hybrid DFT (HSE06) gives polar orthorhombic (Pca21) Hf0.75Zr0.25O2 with Mg on 3.12% of the cation sites and compensating vacancies on 1.56% of the O sites (stress-free, one quasi-random Hf23Zr8MgO63 cell, single domain, axis 1 the long one and 3 along the polarization as counted from fluorite) (remark: not checked against measurements) an elastic constant C44 of 90 GPa, an elastic constant C55 of 80 GPa and an elastic constant C66 of 121 GPa. DFT (PBEsol) predicts that Hf0.5Zr0.5O2:(Ba,Nb) in the polar Pca2₁ phase, on 6.25% and 12.5% of cation sites respectively (stress-free, one quasi-random Hf13Zr13Nb4Ba2O64 cell, single domain, axis 1 the long one and 3 along the polarization as counted from fluorite) (remark: not checked against measurements) has an elastic constant C44 of 79 GPa, an elastic constant C55 of 73 GPa and an elastic constant C66 of 100 GPa. DFT (PBEsol) gives Y,Gd-codoped polar orthorhombic (Pca2_1) ZrO2 with Y on 3.12% and Gd on 3.12% of the cation sites and compensating vacancies on 1.56% of the O sites (stress-free, one quasi-random Zr30YGdO63 cell, single domain, axis 1 the long one and 3 along the polarization as counted from fluorite) (remark: not checked against measurements) an elastic constant C44 of 76 GPa, an elastic constant C55 of 73 GPa and an elastic constant C66 of 106 GPa.